First-principles data

compound, system, theory, remark, F-Al bond distance [Å], F–Ti(ads) bond length [Å]
"AlN(0001), with three F for every four top Al atoms", "surface F atom (bonded to Al, and to Ti of the adsorbate; 0.2 Å below the adsorbate-free surface's top heavy atom; one of 2 alike) beside intact adsorbed TiCl4, coverage 1.00 per nm²", r2SCAN+rVV10, the slab has an unscreened polarization field; a bond of the surface opens, 1.72, 2.02